We ran hybrid DFT (HSE06) on CrLaO6Sb (Cc, No. 9) (temperature: 300) and found that its four-phonon scattering fraction for heat-carrying phonons at 300 K (BTE, HSE06) is 4.6 % and its phonon mean free path at 50% cumulative lattice thermal conductivity at 300 K (BTE, HSE06) is 23.7 nm.
When Na4IrO4 (I4/m) (temperature: 300) is calculated with hybrid DFT (HSE06), the four-phonon scattering fraction for heat-carrying phonons at 300 K (BTE, HSE06) is 17.8 % and the phonon mean free path at 50% cumulative lattice thermal conductivity at 300 K (BTE, HSE06) is 16.1 nm.
When BaMnO6Te (P312, No. 149) (temperature: 300) is calculated with hybrid DFT (HSE06), the four-phonon scattering fraction for heat-carrying phonons at 300 K (BTE, HSE06) is 6.2 % and the phonon mean free path at 50% cumulative lattice thermal conductivity at 300 K (BTE, HSE06) is 25.5 nm.
When Li4O8P2Zn (P2_1/c, No. 14) (temperature: 300) is calculated with hybrid DFT (HSE06), the four-phonon scattering fraction for heat-carrying phonons at 300 K (BTE, HSE06) is 7.0 % and the phonon mean free path at 50% cumulative lattice thermal conductivity at 300 K (BTE, HSE06) is 78.2 nm.